Simulation summary

polar orthorhombic (Pca21) Hf0.5Zr0.5O2 with La on 6.25% of the cation sites and compensating vacancies on 1.56% of the O sites, (001) film at -3% biaxial strain, one quasi-random Hf15Zr15La2O63 cell; r²SCAN+rVV10; average volume per cation 32.87 Å^3; mean polar off-site displacement of the anion sublattice from fluorite 0.310 Å; in-plane film stress, averaged over the two in-plane directions (tensile > 0) -13.3 GPa
polar orthorhombic (Pca2_1) Hf0.5Zr0.5O2, Y on 6.25% of cation sites, Ge on 3.12% of cation sites, compensating O vacancies on 1.56% of O sites, stress-free, one quasi-random Zr15Hf14Y2GeO63 cell, uniform polarization reversal with oxygen crossing the cation planes, through Pbcm; r²SCAN+rVV10; volume per cation at the transition state 33.00 Å^3; calculated energy gap (at the transition state) 3.91 eV
wz-ZnO with a cation-site Mg concentration of 75%, stress-free, one quasi-random Mg36Zn12O48 cell, lowest unconstrained path found for polarization reversal in 48 formula units; r²SCAN+rVV10; volume per cation at the transition state 22.93 Å^3; c/a at the transition state 1.412; calculated energy gap (at the transition state) 3.16 eV
tetragonal (P42/nmc) HfO2 doped with Mo on 12.5% of the cation sites and charge-compensating vacancies on 6.25% of the cation sites, stress-free, one quasi-random Hf26Mo4O64 cell; r²SCAN+rVV10 (remark: the tetragonal cell is distorted, and is tetragonal only on average); average volume per cation 33.21 Å^3
HfO2 in the polar orthorhombic Pca2_1 phase, (011) film at -1% biaxial strain, uniform polarization reversal with the polar and spacer layers swapping roles; r²SCAN+rVV10; volume per cation at the transition state 32.91 Å^3; calculated energy gap (at the transition state) 5.26 eV
polar orthorhombic (Pca21) ZrO2 with Gd on 6.25% of the cation sites, Ti on 3.12% of the cation sites and compensating vacancies on 1.56% of the O sites, stress-free, one quasi-random Zr29Gd2TiO63 cell; r²SCAN+rVV10; average volume per cation 34.26 Å^3; mean polar off-site displacement of the anion sublattice from fluorite 0.261 Å
wurtzite GaN with In on 8.33% of the cation sites, (0001) film at -2% biaxial strain, one quasi-random Ga44In4N48 cell; r²SCAN+rVV10; average volume per cation 22.54 Å^3; c/a ratio 1.678; ⟨u⟩ 0.3715; in-plane film stress, averaged over the two in-plane directions (tensile > 0) -9.3 GPa
tetragonal (P42/nmc) HfO2 with Ti on 6.25% of the cation sites, clamped to the polar phase's (111) plane at +2% biaxial strain, in its own lowest orientation, one quasi-random Hf30Ti2O64 cell; r²SCAN+rVV10 (remark: the tetragonal cell is distorted, and is tetragonal only on average); average volume per cation 33.22 Å^3; in-plane film stress, averaged over the two in-plane directions (tensile > 0) 1.6 GPa
wz-AlN:Zn,Ge with 16.7% Zn and 16.7% Ge as percentages of all cation sites, stress-free, one quasi-random Al32Zn8Ge8N48 cell; r²SCAN+rVV10; average volume per cation 21.44 Å^3; c/a ratio 1.617; ⟨u⟩ 0.3787
wz-GaN with a cation-site Sc concentration of 33.3%, (0001) film at +2% biaxial strain, one quasi-random Ga32Sc16N48 cell, uniform polarization reversal through the layered hexagonal structure; r²SCAN+rVV10; volume per cation at the transition state 22.99 Å^3; c/a at the transition state 1.393; calculated energy gap (at the transition state) 2.28 eV
cation-codoped polar orthorhombic ZrO2 containing Ca (3.12% of cation sites) and Mo (3.12% of cation sites), stress-free, one quasi-random Zr30CaMoO64 cell, lowest unconstrained path found for polarization reversal in 32 formula units; r²SCAN+rVV10; volume per cation at the transition state 34.25 Å^3; calculated energy gap (at the transition state) 2.57 eV
cation-codoped polar orthorhombic HfO2 containing La (12.5% of cation sites) and Ta (12.5% of cation sites), stress-free, one quasi-random Hf24La4Ta4O64 cell; r²SCAN+rVV10 (remark: the polar phase is strongly distorted); average volume per cation 34.97 Å^3; mean polar off-site displacement of the anion sublattice from fluorite 0.179 Å
wurtzite AlN with silicon substituted on 18.8% of cation sites and a compensating cation-vacancy concentration of 6.25% of cation sites, stress-free, one quasi-random Al36Si9N48 cell; r²SCAN+rVV10; average volume per cation 20.23 Å^3; c/a ratio 1.607; ⟨u⟩ 0.3827
non-polar orthorhombic (Pbcn) HfO2 with Si on 6.25% of the cation sites, stress-free, one quasi-random Hf30Si2O64 cell; r²SCAN+rVV10; average volume per cation 35.21 Å^3
cation-codoped polar orthorhombic HfO2 containing Al (12.5% of cation sites) and Nb (12.5% of cation sites), stress-free, one quasi-random Hf24Al4Nb4O64 cell, uniform polarization reversal through the tetragonal structure; r²SCAN+rVV10 (remark: the tetragonal structure is distorted); volume per cation at the transition state 33.10 Å^3; calculated energy gap (at the transition state) 3.55 eV
zb-AlN:Cr with Cr on 33.3% of cation sites, stress-free, one quasi-random Al32Cr16N48 cell; r²SCAN+rVV10 (remark: an electronic state is unsure); average volume per cation 21.36 Å^3; total magnetic moment of the cell (spin only, ferromagnetic initialization) 48 μB
polar orthorhombic (Pca2_1) Hf0.5Zr0.5O2, Gd on 6.25% of cation sites, Ga on 6.25% of cation sites, compensating O vacancies on 3.12% of O sites, stress-free, one quasi-random Hf14Zr14Gd2Ga2O62 cell; r²SCAN+rVV10; average volume per cation 33.74 Å^3; mean polar off-site displacement of the anion sublattice from fluorite 0.242 Å
vacancy-compensated Al-doped Hf0.5Zr0.5O2 in the antipolar Pbca structure, 6.25% Al on cation sites, 1.56% V_O on O sites, clamped to the polar phase's (001) plane at 0% biaxial strain, in its own lowest orientation, one quasi-random Hf15Zr15Al2O63 cell; r²SCAN+rVV10; average volume per cation 32.87 Å^3; in-plane film stress, averaged over the two in-plane directions (tensile > 0) -0.4 GPa
h-BN-like GaN with 8.33% Gd substitution on the cation sublattice, layers constrained to be planar, stress-free, one quasi-random Ga44Gd4N48 cell; r²SCAN+rVV10; average volume per cation 23.22 Å^3; c/a ratio 1.405
wz-GaN:Sr,Si with 4.17% Sr and 4.17% Si as percentages of all cation sites, stress-free, one quasi-random Ga44Sr2Si2N48 cell; r²SCAN+rVV10; average volume per cation 23.03 Å^3; c/a ratio 1.628; ⟨u⟩ 0.3768
polar orthorhombic (Pca21) Hf0.5Zr0.5O2 with Ge on 6.25% of the cation sites, clamped to the polar phase's (001) plane at +2% biaxial strain, in its own lowest orientation, one quasi-random Hf15Zr15Ge2O64 cell; r²SCAN+rVV10; average volume per cation 34.21 Å^3; in-plane film stress, averaged over the two in-plane directions (tensile > 0) 4.7 GPa
wurtzite AlN with Yb on 25% of the cation sites, stress-free, one quasi-random Al36Yb12N48 cell, uniform polarization reversal through the layered hexagonal structure; r²SCAN+rVV10 (remark: 4f levels left out); volume per cation at the transition state 22.55 Å^3; c/a at the transition state 1.282; calculated energy gap (at the transition state) 2.27 eV
wz-Al0.75Sc0.25N with a cation-site Y concentration of 8.33%, (0001) film at +3% biaxial strain, one quasi-random Al32Sc12Y4N48 cell; r²SCAN+rVV10; average volume per cation 23.99 Å^3; c/a ratio 1.432; ⟨u⟩ 0.4134; in-plane film stress, averaged over the two in-plane directions (tensile > 0) 7.7 GPa
Pca2₁ Hf0.5Zr0.5O2 with 6.25% Y on cation sites and 3.12% F on anion sites, stress-free, one quasi-random Hf15Zr15Y2O62F2 cell; r²SCAN+rVV10; average volume per cation 33.89 Å^3; mean polar off-site displacement of the anion sublattice from fluorite 0.284 Å
wurtzite ZnO with Be on 16.7% of the cation sites, stress-free, one quasi-random Zn40Be8O48 cell; r²SCAN+rVV10; average volume per cation 21.46 Å^3; c/a ratio 1.613; ⟨u⟩ 0.3794
polar orthorhombic (Pca2_1) Hf0.5Zr0.5O2, Al on 3.12% of cation sites, Y on 3.12% of cation sites, compensating O vacancies on 1.56% of O sites, stress-free, one quasi-random Hf15Zr15AlYO63 cell, uniform polarization reversal with the polar and spacer layers swapping roles; r²SCAN+rVV10 (remark: another path to the same state is lower); volume per cation at the transition state 36.16 Å^3; calculated energy gap (at the transition state) 4.28 eV
wurtzite Al0.83Sc0.17N with Ga on 33.3% of the cation sites, stress-free, one quasi-random Al24Ga16Sc8N48 cell, lowest unconstrained path found for polarization reversal in 48 formula units; r²SCAN+rVV10; volume per cation at the transition state 22.96 Å^3; c/a at the transition state 1.593; calculated energy gap (at the transition state) 3.25 eV
calcium and hafnium co-doped zinc blende AlN, 16.7 at.% Ca and 16.7 at.% Hf on the cation sublattice, stress-free, one quasi-random Al32Ca8Hf8N48 cell; r²SCAN+rVV10; average volume per cation 24.27 Å^3
h-BN-like AlN with 50% Ga substitution on the cation sublattice, layers constrained to be planar, stress-free, one quasi-random Al24Ga24N48 cell; r²SCAN+rVV10; average volume per cation 20.76 Å^3; c/a ratio 1.340
N-doped monoclinic ZrO2 (P21/c) with N on 3.12% of anion sites and charge-compensating vacancies on 1.56% of O sites, clamped to the polar phase's (111) plane at +2% biaxial strain, in its own lowest orientation, Zr32O61N2 cell; r²SCAN+rVV10; average volume per cation 34.08 Å^3; in-plane film stress, averaged over the two in-plane directions (tensile > 0) -2.2 GPa
zb-AlN:In with In on 8.33% of cation sites, stress-free, one quasi-random Al44In4N48 cell; r²SCAN+rVV10; average volume per cation 21.51 Å^3
t-HfO2 (space group P42/nmc) with 6.25% Si placed in adjacent cation planes in turn, the planes perpendicular to c of the polar phase, stress-free, Hf30Si2O64 cell; r²SCAN+rVV10 (remark: the tetragonal cell is distorted, and is tetragonal only on average); average volume per cation 32.87 Å^3